First-principles data

Crystal	Space group	Theory	Shear sound speed (polycrystalline) [km s⁻¹]	Θ_D (elastic) [K]
monoclinic Ag3 Au1 Sb4 Te4	Cm, monoclinic	PET-OMat-S (machine-learned potential)	1.398	150.6
triclinic As6 Cd1 Sb2 Sn4 Zn3	P1, triclinic	PET-MAD-S 1.6+D3(BJ) (machine-learned potential)	2.218	245.3
hexagonal Co3 Ga1 Mg2	P63/mmc, hexagonal	DFT-PBEsol	3.203	447.6
orthorhombic Cu2 Lu2 Pb1 Se6 Sr1	Amm2, orthorhombic	DFT-PBEsol	1.462	173.3